Simulation summary

compound	space group	method	formation energy per atom [eV per atom]
CaZnW2O8	I-4	vdW-DF-cx	-2.5